First-principles data

PBEsol gives substitutional S on the As site (next to 1 As) in ordered In0.5Al0.5As [Amm2, No. 38] (1 in 18) a lattice parameter along the a axis of 15.79 angstrom, a unit cell dimension b of 5.334 angstrom, a length of lattice vector c of 5.824 angstrom, a mean distance between the dopant and the closest atom of 2.437 angstrom and a relative variation of the volume per atom of -0.359 %.

MGGAC predicts that Pt3Cu4(1 0 0) surface [C2/m, No. 12] (5.2 Å film) has a DOS within ~0.2 eV of EF of 0.576 states/eV per atom.